First-principles data

| formula | case | method | remark | result |
|---|---|---|---|---|
| F-terminated amorphous Al₂O₃ (7.2 F nm⁻²) | reaction F* + aniline → NHPh* + HF, slab cell with a surface area of 1.11 nm² | ωB97M-V//r2SCAN+rVV10 | not checked against measurements; one patch of a glass that a learned potential made; the slab has a lower form | reaction energy (from the separated reactants to the adsorbed products) 0.19 eV; reaction energy (from the separated reactants to the separated products) 0.55 eV; desorption energy of the gaseous product 0.36 eV |
| Al–ligand bond cleavage on Al-terminated Al₃Ti(110) (Al(N(CH₃)₂)F* → AlF* + N(CH₃)₂*) | - | RPBE//rev-vdW-DF2 | this method puts whole depositions too far uphill | reaction energy (each species adsorbed separately) 0.40 eV |
| porous organosilicate glass (SiCOH) with two methyl groups to three Si (modelled as Si27C18O45H54) | reaction Si-CH3 + H2 → Si-H + CH4 of one molecule with one Si-CH3 bond, lowest found in a search over such bonds | rev-vdW-DF2 on r2SCAN+rVV10 geometries | the same calculation in r2SCAN+rVV10 missed its lab check on reaction energies; the glass is a bond-switching model | reaction energy (from the free gas and the empty glass, with the by-product removed to the gas, negative if favourable) -0.11 eV |
| SiFI₃(ads) → SiI₃(ads) + F(ads) on Si-terminated Mo₃Si(110) | - | r2SCAN+rVV10//rev-vdW-DF2 | not checked against measurements | reaction energy (each species adsorbed separately) 0.04 eV |
| the reaction SiBrCl* → SiBr* + Cl* on Si-terminated NbSi2(10-12) | - | rev-vdW-DF2 | not checked against measurements | reaction energy (each species adsorbed separately) -0.91 eV |
| methylated amorphous SiO₂ as a model for SiOCH, with 2.8 Si–CH₃ nm⁻² and 1.4 OH nm⁻² | reaction [C2H3O2]* + MoO2Cl2 → Cl* + [C2H3O2]MoO2Cl at a full inhibitor layer of acetic acid (bound by AcOH + OH* → C2H3O2* + H2O; 0.7 per nm²), slab cell with a surface area of 1.45 nm² | ωB97M-V//r2SCAN+rVV10 | not checked against measurements; one patch of a glass that a learned potential made; the slab may have a lower form | reaction energy (from the separated reactants to the adsorbed products) -0.43 eV; reaction energy (from the separated reactants to the separated products) 0.29 eV |
| the reaction dmap* → CH3N(CH3)CH2C(CH3)O* + H* on Ni-terminated δ-Ni2Si(100) (axes b < a < c) | dmap: 1-dimethylamino-2-propoxide | optB88-vdW//rev-vdW-DF2 | not checked against measurements | reaction energy (each species adsorbed separately) 0.61 eV |
| reaction Rh(Me-amd)* + H* → Rh* + HMe-amd* on Rh(111) | HMe-amd: N,N'-dimethylacetamidine, Me-amd: N,N'-dimethylacetamidinate | RPBE//rev-vdW-DF2 | this method puts whole depositions too far uphill | reaction energy (each species adsorbed separately) 0.21 eV |
| Mo(110) + 8.0 F nm⁻² (terrace) | etch step *MoO2F + *F → MoO2F2(g) (the Mo is an adatom, and takes F from the terrace), A = 1.12 nm² per surface cell | RPBE//r2SCAN+rVV10 | not checked against measurements | reaction energy (to the separated products) 1.37 eV; reaction energy (to the adsorbed products, before desorption) 0.50 eV; desorption energy of the gaseous product 0.87 eV; reaction energy (to the adsorbed product in its lowest form found) 0.10 eV; desorption energy of the gaseous product (from its lowest adsorbed form found) 1.27 eV |
| bare (111) face of copper | reaction Ru(EtCp)2 → C14H17Ru* + H* (by C-H scission; Ru(EtCp)2 = bis(ethylcyclopentadienyl)ruthenium) at a full inhibitor layer of hexanethiol (bound by HexSH → C6H13S* + ½ H2; 6.1 per nm²), less one molecule per cell,, slab cell with a surface area of 1.48 nm² | r2SCAN+rVV10 | not checked against measurements; the inhibitors move aside, over an unknown barrier | reaction energy (from the separated reactants to the adsorbed products) 1.90 eV |
| elementary step SiH₃SiH₂SiH₂* + * → SiH₂SiH₂* + SiH₃* on Si-terminated TaSi₂(101̄2) | - | rev-vdW-DF2 | not checked against measurements; an adsorbate has partly split | reaction energy (each species adsorbed separately) -0.79 eV |
| elementary step CH₃C(CH)CH₂* + O* → CH₃C(CH)CH* + OH* on W(110) | - | RPBE//rev-vdW-DF2 | not checked against measurements | reaction energy (each species adsorbed separately) 0.76 eV |
| bond-breaking step that turns adsorbed NH₂CH₂CH₂NH into adsorbed NH₂CH₂CH₂N plus hydrogen adatom on Al/Ni-terminated NiAl(110) | - | RPBE//rev-vdW-DF2 | not checked against measurements | reaction energy (each species adsorbed separately) -0.07 eV |
| the reaction NH3* → NH2* + H* on Si-terminated IrSi(011) (axes b < a < c) | - | rev-vdW-DF2 | not checked against measurements | reaction energy (each species adsorbed separately) -0.02 eV |
| organosilicate glass (SiCOH) with 25% of the bridging O atoms replaced by CH₂ (Si₃₂C₁₆O₄₈H₃₂ supercell) | reaction Si-O + NH3 → Si-NH2 + H-O of one molecule with one Si-O bond, at a typical Si–O–Si linkage of 136°, breaking bond 1.62 Å, target Si bonded to 4 O, leaving O to 2 Si | r2SCAN on r2SCAN+rVV10 geometries | the same calculation in r2SCAN+rVV10 missed its lab check on reaction energies; the glass is a bond-switching model | reaction energy (from the free gas and the empty glass, negative if favourable) 1.43 eV |
| 4H-SiC(0001), otherwise H-terminated | reaction PH2* → PH* + H* (decomposition of an adsorbed fragment; the group's H moves to a surface Si atom that is two bonds from its site) at two neighbouring top atoms (Si-PH2 and bare Si), lateral cell area of 0.98 nm² | rev-vdW-DF2//r2SCAN+rVV10 | not checked against measurements | reaction energy -0.28 eV |
| amorphous AlOF | ligand transfer F* + AlCl(CH3)2 → CH3* + AlFCl(CH3), which hands CH3 to a top Al atom (originally bonded to 4 F and 2 O), A = 1.39 nm² per surface cell | r2SCAN+rVV10 | not checked against measurements; one site of one small amorphous model; the starting site has a lower form | reaction energy (from the separated reactants to the separated products) 0.34 eV; reaction energy (from the separated reactants to the adsorbed products, before desorption) -1.94 eV; desorption energy of the gaseous product 2.28 eV |
| fluorinated silicate glass (SiOF) containing 7 at.% F (Si₃₆F₈O₆₈ cell) | reaction Si-F + H2O → Si-OH + HF of one molecule with one Si-F bond, attack at a single representative 1.58 Å bond, on a four-coordinate Si with F at 1.58 Å and O at 1.60, 1.62 and 1.62 Å, departing F bound to 1 Si | rev-vdW-DF2 on r2SCAN+rVV10 geometries | the same calculation in r2SCAN+rVV10 missed its lab check on reaction energies; the glass is a bond-switching model | reaction energy (from the free gas and the empty glass, with the by-product removed to the gas, negative if favourable) 0.31 eV |
| reaction SiH₃SiH₂* → SiH₃* + SiH₂* on Si-terminated PtSi(011) (axes b < a < c) | - | RPBE//rev-vdW-DF2 | not checked against measurements | reaction energy (each species adsorbed separately) -0.27 eV |
| splitting of chemisorbed or physisorbed CH₃CH into CH₃* + CH* on aluminum-terminated θ-CuAl₂(001) | - | RPBE//rev-vdW-DF2 | not checked against measurements | reaction energy (each species adsorbed separately) -0.19 eV |
| the reaction Ir(C2H4)* → Ir* + C2H4* on Ir(211) | - | optB88-vdW//rev-vdW-DF2 | this method puts whole depositions too far uphill | reaction energy (each species adsorbed separately) 0.07 eV |
| a-SiCN:H (39 at.% H, Si₃₆N₂₂C₂₈H₅₄) | reaction Si-C + HCl → Si-Cl + H-C of one molecule with one Si-C bond, single typical site: bond length 1.87 Å, Si under attack with 1 N and 3 C neighbors, departing C with 2 H and 2 Si neighbors and angles to the bond of 105°, 113° and 117° | PBE0-D3(BJ) on r2SCAN+rVV10 geometries | the same calculation in r2SCAN+rVV10 missed its lab check on reaction energies; the glass is a bond-switching model | reaction energy (from the free gas and the empty glass, negative if favourable) -0.15 eV |
| OH-terminated amorphous HfO₂ (6.7 OH nm⁻²) | reaction O-[C4H12NSi]* + Hf(NMe2)4 → O-Hf(NMe2)3* + [C4H12NSi]NMe2 (Hf(NMe2)4 = tetrakis(dimethylamido)hafnium) at a full inhibitor layer of bis(dimethylamino)dimethylsilane (bound by SiMe2(NMe2)2 + H* → SiC4H12N* + C2H7N; 1.7 per nm²), less one molecule per cell,, slab cell with a surface area of 1.19 nm² | rev-vdW-DF2//r2SCAN+rVV10 | not checked against measurements; one patch of a glass that a learned potential made; other bonds change too | reaction energy (from the separated reactants to the adsorbed products) -1.21 eV |
| amorphous InGaZnO4 with 6.9 OH per nm² | reaction O-H* + O-AlMe(OiPr)* → (O)2Al(OiPr)* + CH4 (later ligand exchange; following O-H* + AlMe2(OiPr) → O-AlMe(OiPr)* + CH4; the grafted Al is bonded to two O of the surface), 1.16 nm² cell | HSE06-D3(BJ)//r2SCAN+rVV10 | not checked against measurements; one patch of a glass that a learned potential made | reaction energy (to the separated products) 0.90 eV; reaction energy (to the separated products, at the best site found) 0.57 eV; reaction energy (to the adsorbed products, before desorption) 0.68 eV; desorption energy of the gaseous product 0.22 eV |